Formula, Space group, Method, Result
NbOI2Cl, "C2, No. 5", r²SCAN+rVV10 shifted to the HSE06 gap, refractive index for 589 nm light polarised parallel to the b-axis 2.99; 589 nm refractive index for polarization 48° off the c-axis 3.04; refractive index at 589 nm for light polarized at 20° to a 3.53
BaPuO4, "Pbcm, No. 57", r²SCAN shifted to the HSE06 gap, "n (E ∥ a, λ = 589 nm) 2.20; refractive index for 589 nm light polarised parallel to the b-axis 2.32; refractive index for 589 nm light polarised parallel to the c-axis 2.53"
Nd3RuO7, Amm2, r²SCAN shifted to the HSE06 gap, "n (E ∥ a, λ = 589 nm) 2.42; refractive index for 589 nm light polarised parallel to the b-axis 2.43; refractive index for 589 nm light polarised parallel to the c-axis 2.39"
Na2SbAsTe4, "P2/m, No. 10", r²SCAN+rVV10 shifted to the HSE06 gap, refractive index for 589 nm light polarised parallel to the c-axis 4.57; n(589 nm) for E ⊥ bc 5.41; refractive index for 589 nm light polarised parallel to the b-axis 5.98
SrAgSF, P4/nmm, r²SCAN shifted to the HSE06 gap, ordinary refractive index at 589 nm 2.35; refractive index for 589 nm light polarised parallel to the c-axis 2.30
CuB2C8N8, C2/m, r²SCAN+rVV10 shifted to the HSE06 gap, refractive index at 589 nm for light polarized at 36° to a 1.59; refractive index for 589 nm light polarised parallel to the b-axis 1.60; 589 nm refractive index for polarization 40° off the c-axis 1.60
Tl3In3VBr8, "R-3m, No. 166", r²SCAN+U+rVV10 shifted to the HSE06 gap, ordinary refractive index at 589 nm 2.34; refractive index for 589 nm light polarised parallel to the c-axis 2.33
Li2BaU2S7, "I4/mmm, No. 139", r²SCAN shifted to the HSE06 gap, ordinary refractive index at 589 nm 3.39; refractive index for 589 nm light polarised parallel to the c-axis 3.17